Calculated properties

Crystal; Space group; Case; Theory; Remark; Result
orthorhombic BaNO₃Cl; Pnma; O self-interstitial; r2SCAN with HSE06 band edges; further charges may be stable; "zero phonon line (electron capture at charge +1) 3.71 eV; relaxation energy (electron capture at charge +1) 1.02 eV; mean phonon energy (electron capture at charge +1) 42 meV; lower bound on the Huang Rhys factor (electron capture at charge +1) 24.1; classical barrier to nonradiative capture (electron capture at charge +1) 1.77 eV; emission peak if radiative (electron capture at charge +1) 2.69 eV"
witherite (BaCO₃); Pnma; Cu at an interstitial site; r2SCAN with HSE06 band edges; -; "zero phonon line (hole capture at charge -1) 4.43 eV; relaxation energy (hole capture at charge -1) 1.50 eV; mean phonon energy (hole capture at charge -1) 48 meV; lower bound on the Huang Rhys factor (hole capture at charge -1) 31.0; classical barrier to nonradiative capture (hole capture at charge -1) 1.43 eV; emission peak if radiative (hole capture at charge -1) 2.93 eV"
YAG (Al₅Y₃O₁₂); Ia3̄d; Cu dopant on an Y site; HSE06; -; "zero phonon line (hole capture at charge -2) 3.99 eV; relaxation energy (hole capture at charge -2) 1.38 eV; mean phonon energy (hole capture at charge -2) 59 meV; lower bound on the Huang Rhys factor (hole capture at charge -2) 23.4; classical barrier to nonradiative capture (hole capture at charge -2) 1.24 eV; emission peak if radiative (hole capture at charge -2) 2.61 eV"
tetragonal Al₂CuAgSe₄; I4̄2m; Gd dopant on an Ag site; r2SCAN with HSE06 band edges; -; "zero phonon line (hole capture at charge 0) 0.94 eV; relaxation energy (hole capture at charge 0) 0.58 eV; mean phonon energy (hole capture at charge 0) 24 meV; lower bound on the Huang Rhys factor (hole capture at charge 0) 24.4; classical barrier to nonradiative capture (hole capture at charge 0) 0.06 eV"